Compound; Symmetry; System; Method; Remark; Result
reaction Co(tmeda)Cl2* → Co(CH3N(CH3)CH2CHN(CH3)CH3)Cl2* + H* on Co/Si-terminated CoSi2(110); -; tmeda: tetramethylethylenediamine; harmonic transition-state theory on rev-vdW-DF2; "this method missed its lab check on barriers; a much lower path may exist; further bonds break past the saddle"; "200 °C forward rate constant, log10(k/s⁻¹) 5.1; 300 °C forward rate constant, log10(k/s⁻¹) 6.9; 400 °C forward rate constant, log10(k/s⁻¹) 8.1; log10(k_rev/s⁻¹) at 300 °C, per site at unit coverages 6.6; common logarithm of the reaction probability per molecule striking the surface from the gas at 300 °C 0.0"
Ta2AlC; P63/mmc; Mn migration by the interstitial mechanism; r2SCAN; not checked against measurements; "Em in the (001) plane 0.26 eV; upper bound on the barrier to 3D long-range migration, Em 6.54 eV; dissolution energy of Mn at the rate-limiting saddle point (reference: bulk manganese) 2.22 eV"
amorphous In-Ga-Zn oxide (In:Ga:Zn = 4:1:1); -; In atom (bonded to 5 O at 2.06 to 2.20 Å), defect-free, quenched sample 7; HSE06 on r2SCAN geometries; "such values missed their lab check, which had only other elements; a learned potential made the glass"; ¹¹⁵In quadrupole coupling C_Q (eQV_zz/h) 379 MHz
amorphous Ga-Zn mixed oxide with a molar Ga-to-Zn ratio of 5:1; -; O atom (bonded to 3 Ga at 1.87 to 2.02 Å), defect-free, quenched sample 8; r2SCAN; "such values missed their lab check; a learned potential made the glass"; "¹⁷O C_Q 6.40 MHz; η (EFG) 0.21"
the reaction RhCl3* → RhCl2* + Cl* on Si-terminated MnP-type RhSi(011) (axes b < a < c) precovered with 20.2 Rh per nm²; -; 1.58 nm² cell; optB88-vdW//rev-vdW-DF2; "the same calculation in rev-vdW-DF2 missed its lab check on clean surfaces' barriers; the saddle is mainly another motion than the bond's breaking; the clean surface's value is doubtful"; change in apparent activation energy relative to the clean surface, both measured from the gas phase -1.47 eV
SrVO3(001)/PbTiO3(001)/SrRuO3(001) stack, listed top to bottom, with both electrodes SrO-terminated and tetragonal P4mm PbTiO3, short-circuited; -; 17 cation planes thick, ending in TiO2, cubic perovskite SrRuO3 and cubic perovskite SrVO3 strained to fit the film, abrupt single-domain model, polarized away from the top interface, planes counted from the interface that the polarization points away from; r2SCAN+rVV10; not checked against measurements; "layer-resolved density of states at EF for cation layer 1 0.00091 per eV per cation; layer-resolved density of states at EF for cation layer 2 5.2e-05 per eV per cation; layer-resolved density of states at EF for cation layer 3 2.3e-05 per eV per cation; layer-resolved density of states at EF for cation layer 4 2.4e-06 per eV per cation; layer-resolved density of states at EF for cation layer 5 1e-06 per eV per cation; layer-resolved density of states at EF for cation layer 6 4.6e-07 per eV per cation"
(110) surface of copper, initially bare, with 11.2 nitrogen atoms added per square nanometer; -; recoil ejection of N from the surface, kick along the outward normal to the N atom, which has 4 N-Cu bonds to the surface and is outermost, 0.72 nm² cell at 0 K, one trajectory after a recoil of 6.331 eV; r2SCAN molecular dynamics; -; "force on N at 5.9 fs (positive back toward the surface) 3.29 eV/Å; force on N at 12.77 fs (positive back toward the surface) 3.93 eV/Å; force on N at 20.36 fs (positive back toward the surface) 2.92 eV/Å; force on N at 33.13 fs (positive back toward the surface) 0.66 eV/Å; force on N at 48.68 fs (positive back toward the surface) 0.33 eV/Å; force on N at 65.52 fs (positive back toward the surface) 0.19 eV/Å"
bare Ta(110); -; "surface Ta atom (bonded to 10 Ta, and to Ga of the adsorbate; level with the adsorbate-free surface's top heavy atom; one of 3 alike) beside the adsorbed product of the step GaMe3 → GaMe2* + Me*, coverage 0.81 per nm²"; r2SCAN ΔSCF on r2SCAN+rVV10 geometries; "its lab check passed, but had no case like this; the product may have lower forms"; "Ta 4f7/2 core-level binding energy (CLBE, Fermi-level reference, aligned to one measured peak) 21.97 eV; EB(Ta 4f7/2) − EB(substrate Ta 4f7/2) 0.40 eV; initial-state component of the Ta 4f7/2 binding energy shift with respect to the substrate line 0.52 eV; final-state component of the Ta 4f7/2 CLS (referenced to the substrate line) -0.12 eV"
amorphous In-Ga mixed oxide with a molar In-to-Ga ratio of 1:2; -; "Ga atom (bonded to 5 O; 2.67 Å from the defect) at interstitial H (charge -1; as a hydroxyl; nearest metals Ga at 2.4 Å, In at 2.6 Å, Ga at 2.7 Å, Ga at 2.8 Å and Ga at 3.1 Å)"; LAK on r2SCAN geometries; "such values missed their lab check; a learned potential made the glass; metals trap two of the electrons, and in HSE06 such forms are almost never as stable as charge +1; includes a lasting rearrangement of the glass"; ⁷¹Ga quadrupole coupling C_Q (eQV_zz/h) 20.5 MHz
the reaction CH3CH2OH* → CH3CH2O* + H* on Ru(0001) precovered with 1.3 dmbd per nm²; -; 1.59 nm² cell, dmbd: 2,3-dimethylbutadiene; harmonic transition-state theory on RPBE//rev-vdW-DF2; -; log10(k_rev/s⁻¹) at 300 °C, per site at unit coverages 2.7
α-cristobalite SiO2(101) slab terminated by 4.9 single Si–OH groups per nm² of surface; -; etch step (*O)SiF2(CH3) + HF(g) → *OH + SiF3(CH3)(g) (HF breaking the last Si-O back bond), 1.63 nm² cell; transition-state theory on r2SCAN+rVV10; this method missed its lab check on barriers; "log10 of the reaction rate per free site in s⁻¹ from the gas phase at 1 Torr and 25 °C -7.3; log10 of the reaction rate per free site in s⁻¹ from the gas phase at 1 Torr and 250 °C -3.3; log10 of the reaction rate per free site in s⁻¹ from the gas phase at 1 Torr and 600 °C -1.1; log10 of the rate constant in s⁻¹ for passage from the adsorbed state through the TS at 25 °C -7.0; log10 of the rate constant in s⁻¹ for passage from the adsorbed state through the TS at 250 °C 1.1; log10 of the rate constant in s⁻¹ for passage from the adsorbed state through the TS at 600 °C 5.4"
amorphous phase of In-Ga-Zn-O with 3:1:1 cation stoichiometry; -; "In atom (bonded to 6 O; 3.88 Å from the defect) at an O vacancy (charge +2; the missing O was bonded to 4 In; nearest metals In at 2.2 Å, In at 2.6 Å, In at 2.7 Å, In at 3.1 Å and In at 3.6 Å)"; r2SCAN; "not checked against measurements; a learned potential made the glass; without the cell's charged background, about 0.2 eV higher per unit of positive charge; with the core hole its sign may differ"; "In 1s binding energy shift in the initial-state approximation, relative to the In mean in the pristine film -0.01 eV; initial-state In 1s core-level binding energy shift relative to the same atom in the defect-free structure -0.16 eV"
a single Ga adatom on Ir(100); -; -; transition-state theory on RPBE with r2SCAN+rVV10's prefactor; the same calculation in r2SCAN+rVV10 missed its lab check on barriers; "adatom hop rate per path along the easy diffusion direction at 25 °C 14 s⁻¹; adatom hop rate per path along the easy diffusion direction at 100 °C 3100 s⁻¹; adatom hop rate per path along the easy diffusion direction at 250 °C 1.5e+06 s⁻¹; adatom hop rate per path along the easy diffusion direction at 400 °C 4.5e+07 s⁻¹"
amorphous In-Zn mixed oxide with a molar In-to-Zn ratio of 1:2; -; "O atom (bonded to 1 In and 3 Zn; 2.48 Å from the defect) at an O vacancy (charge 0; the missing O was bonded to 1 In and 3 Zn; nearest metals Zn at 1.6 Å, In at 1.6 Å, Zn at 2.2 Å, Zn at 2.8 Å and In at 3.3 Å)"; HSE06 on r2SCAN geometries; "such values missed their lab check; a learned potential made the glass; it may ionize in a larger cell"; ¹⁷O C_Q 2.76 MHz
tetragonal MgZnSe2; P-4m2, No. 115; Cr at an interstitial site (Cr_{i}), an ordered alloy; HSE06; "a lower state may be missing; a further charge may be stable; this method missed its lab check"; "most positive stable charge state 2 e; lower end of the stable charge-state range 0.00 e"
pristine β-Si3N4(0001); -; "Cl atom (bonded to Si of the surface; one of 2 alike) of reacted Cl2 (split into 2 × Cl (on Si)), coverage 0.67 per nm²"; r2SCAN ΔSCF on r2SCAN+rVV10 geometries; "not checked against measurements; the surface is metastable, as it has a lower form; other products may be lower"; "chemical shift ΔEb of the chlorine 2p3/2 binding energy relative to chlorine bonded to chlorine in Cl2 vapour -3.33 eV; Cl 2p3/2 initial-state shift vs Cl bound to Cl in gaseous Cl2 -1.43 eV; final-state term of the Cl 2p3/2 CLS (ref. Cl bound to Cl in gas-phase Cl2) -1.90 eV"